PBEsol predicts that a neutral O vacancy defect (Vac_O) (site 3 of 3) in barium strontium aluminum oxide BaSrAl₄O₈ (Imm2, orthorhombic) (28-atom simulation cell) has a mean outward shift of the defect site's first shell of neighbours of -0.138 Å and a largest shift of a host atom of 0.178 Å.
r2SCAN gives neutral Ag on the Ni site (Ag_Ni) in Ni-Ag-In compound Ni₃AgIn₂ (P6̄m2, hexagonal) (36-atom simulation cell) a mean outward shift of the defect site's first shell of neighbours of 0.084 Å and a largest shift of a host atom of 0.156 Å.
r2SCAN gives a neutral Ni-on-Zn antisite (next to 1 Ni, 2 Y and 9 Zn) in YNiZn11 (P-1) (26-atom cell) a mean outward shift of the defect site's first shell of neighbours of -0.059 Å and a largest shift of a host atom of 0.126 Å.
r2SCAN predicts that a neutral P vacancy defect (Vac_P) in barium palladium phosphide BaPd₈P₂ (C2/m, monoclinic) (33-atom simulation cell) has a mean outward shift of the defect site's first shell of neighbours of -0.016 Å and a largest shift of a host atom of 0.242 Å.
r2SCAN predicts that a neutral Ga vacancy in Ti6Ga2O (Fm-3m) (36-atom cell) has a mean outward shift of the defect site's first shell of neighbours of 0.043 Å and a largest shift of a host atom of 0.056 Å.
r2SCAN gives neutral Ni on the Ge site (Ni_Ge) (10-fold site) in nickel germanide Ni₇Ge₄ (P6̄m2, hexagonal) (33-atom simulation cell) a mean outward shift of the defect site's first shell of neighbours of -0.077 Å and a largest shift of a host atom of 1.150 Å.
r2SCAN gives a neutral Mn vacancy in FrMnSb (P4/nmm) (24-atom cell) a mean outward shift of the defect site's first shell of neighbours of -0.072 Å and a largest shift of a host atom of 0.171 Å.
r2SCAN gives a neutral Zn vacancy (site 2 of 3) in Zn6S2Se3Te (P-4m2) (24-atom cell) (remark: doubtful: the cell, or its vacuum, may be too small for this result) a mean outward shift of the defect site's first shell of neighbours of -0.304 Å and a largest shift of a host atom of 1.082 Å.
r2SCAN predicts that a neutral F vacancy defect (Vac_F) (site 1 of 3) in CuSiF₆ (P1̄, triclinic) (32-atom simulation cell) (remark: doubtful) has a mean outward shift of the defect site's first shell of neighbours of 0.059 Å and a largest shift of a host atom of 1.759 Å.
r2SCAN gives neutral Pb on the S site (Pb_S) in ordered PbS₀.₄Se₀.₆ (C2/m, monoclinic) (30-atom simulation cell) a mean outward shift of the defect site's first shell of neighbours of 0.124 Å and a largest shift of a host atom of 0.154 Å.
r2SCAN predicts that a neutral Nb vacancy defect (Vac_Nb) in Ti-Nb compound Ti₃Nb₂ (I4/mmm, tetragonal) (25-atom simulation cell) has a mean outward shift of the defect site's first shell of neighbours of -0.220 Å and a largest shift of a host atom of 0.428 Å.
r2SCAN predicts that a neutral Be vacancy defect (Vac_Be) (14-fold site) in Be-Mo compound Be₁₂Mo (I4/mmm, tetragonal) (52-atom simulation cell) has a mean outward shift of the defect site's first shell of neighbours of 0.009 Å and a largest shift of a host atom of 0.097 Å.
r2SCAN predicts that a neutral Ga vacancy in TiFe2Ga (Fm-3m) (32-atom cell) (remark: doubtful) has a mean outward shift of the defect site's first shell of neighbours of -0.292 Å and a largest shift of a host atom of 0.292 Å.
PBEsol predicts that a neutral W vacancy defect (Vac_W) in manganese tungsten nitride MnWN₂ (P6₃/mmc, hexagonal) (32-atom simulation cell) has a mean outward shift of the defect site's first shell of neighbours of 0.058 Å and a largest shift of a host atom of 0.278 Å.
r2SCAN predicts that a neutral Co vacancy in HfCoIn5 (P4/mmm) (28-atom cell) has a mean outward shift of the defect site's first shell of neighbours of -0.038 Å and a largest shift of a host atom of 0.039 Å.
r2SCAN gives neutral Pd on the Al site (Pd_Al) in Pd-Al compound Pd₅Al₂ (P1̄, triclinic) (28-atom simulation cell) a mean outward shift of the defect site's first shell of neighbours of 0.040 Å and a largest shift of a host atom of 0.305 Å.
r2SCAN predicts that a neutral O vacancy defect (Vac_O) (site 1 of 2) in cesium niobium oxide Cs₃NbO₈ (I4̄2m, tetragonal) (24-atom simulation cell) has a mean outward shift of the defect site's first shell of neighbours of -0.748 Å and a largest shift of a host atom of 0.750 Å.
r2SCAN predicts that a neutral Ga vacancy defect (Vac_Ga) in Ca-Cu-Ga compound Ca₂Cu₃Ga (P6₃/mmc, hexagonal) (36-atom simulation cell) has a mean outward shift of the defect site's first shell of neighbours of 0.069 Å and a largest shift of a host atom of 0.088 Å.
PBEsol predicts that neutral Mn on the Ga site (Mn_Ga) in molybdenum manganese gallium nitride MoMnGaN (P3̄m1, trigonal) (32-atom simulation cell) has a mean outward shift of the defect site's first shell of neighbours of 0.007 Å and a largest shift of a host atom of 0.038 Å.
r2SCAN+D3(BJ) gives a neutral S vacancy defect (Vac_S) (site 4 of 4) in tantalum molybdenum sulfide TaMoS₄ (P1, triclinic) (36-atom simulation cell) a mean outward shift of the defect site's first shell of neighbours of 0.170 Å and a largest shift of a host atom of 0.397 Å.
r2SCAN+D3(BJ) gives neutral S on the Sn site (S_Sn) (site 3 of 4) in SnSSe (P3m1, trigonal) (36-atom simulation cell) a mean outward shift of the defect site's first shell of neighbours of -0.106 Å and a largest shift of a host atom of 0.115 Å.
r2SCAN predicts that a neutral Rh vacancy (site 3 of 3) in Y4Rh3Pt (P4/mmm) (32-atom cell) has a mean outward shift of the defect site's first shell of neighbours of -0.001 Å and a largest shift of a host atom of 0.007 Å.
r2SCAN predicts that a neutral N vacancy defect (Vac_N) (site 2 of 2) in yttrium zirconium nitride Y₃Zr₂N₄ (P3̄m1, trigonal) (36-atom simulation cell) has a mean outward shift of the defect site's first shell of neighbours of 0.066 Å and a largest shift of a host atom of 0.078 Å.
r2SCAN gives a neutral Al vacancy defect (Vac_Al) in Zr-Ag-Al compound Zr₂AgAl (P4/mmm, tetragonal) (32-atom simulation cell) a mean outward shift of the defect site's first shell of neighbours of -0.043 Å and a largest shift of a host atom of 0.123 Å.
r2SCAN predicts that a neutral O vacancy (next to 2 Hf and 1 W) in HfWO5 (C2/m) (28-atom cell) has a mean outward shift of the defect site's first shell of neighbours of 0.041 Å and a largest shift of a host atom of 0.305 Å.
r2SCAN predicts that neutral Ge on the Sn site (Ge_Sn) in Cd₄SnGeO₈ (F4̄3m, cubic) (56-atom simulation cell) has a mean outward shift of the defect site's first shell of neighbours of -0.181 Å and a largest shift of a host atom of 0.181 Å.
r2SCAN gives a neutral Mo vacancy defect (Vac_Mo) (next to 12 Fe, 3 Mo and 1 Sc) in Sc-Mo-Fe compound ScMo₃Fe₈ (P3m1, trigonal) (36-atom simulation cell) (remark: doubtful) a mean outward shift of the defect site's first shell of neighbours of -0.009 Å and a largest shift of a host atom of 0.109 Å.
r2SCAN gives a neutral Ni vacancy (site 5 of 6) in Pt2Ni6Ge3Si5 (Pm) (32-atom cell) a mean outward shift of the defect site's first shell of neighbours of -0.033 Å and a largest shift of a host atom of 0.105 Å.
r2SCAN gives a neutral Nb-on-Mo antisite in NbVMo8Si6 (C2) (32-atom cell) a mean outward shift of the defect site's first shell of neighbours of 0.010 Å and a largest shift of a host atom of 0.051 Å.
r2SCAN gives a neutral Mg vacancy defect (Vac_Mg) (next to 2 Bi and 10 Mg) in Mg-Mn-Bi compound Mg₁₄MnBi (P6̄m2, hexagonal) (32-atom simulation cell) a mean outward shift of the defect site's first shell of neighbours of -0.030 Å and a largest shift of a host atom of 0.083 Å.
r2SCAN gives a neutral Co-on-Si antisite (site 1 of 5) in CoNi4Si10 (C2/m) (45-atom cell) a mean outward shift of the defect site's first shell of neighbours of 0.165 Å and a largest shift of a host atom of 0.199 Å.
PBEsol gives neutral Si on the Cu site (Si_Cu) in barium calcium copper silicide BaCaCu₂Si₂ (P3̄m1, trigonal) (24-atom simulation cell) a mean outward shift of the defect site's first shell of neighbours of 0.008 Å and a largest shift of a host atom of 0.040 Å.